## B20 CoSi (001) (space group P2$_1$3, cubic), 8.9 Å thick layer
GGA-PBE results
specific surface energy: 1.91 J/m2

## alpha-PbF$_2$ (001) (space group Pnma, orthorhombic), 3.9 Å thick layer
GGA-PBE results
E$_{vac}$ − E$_{CBM}$: 2.41 eV

## rhombohedral GaP (0001) (space group R$\bar{3}$m, rhombohedral), 18.9 Å thick layer
LDA results
specific surface energy: 1.71 J/m2
measured: GaP (zinc-blende, F-43m): surface energy = 1.9 J/m² ((110) face)

## cubic RbBH4 (space group F-43m), (001) surface, 7.0 Å film
GGA-PBEsol results
valence band maximum below the vacuum level: 6.44 eV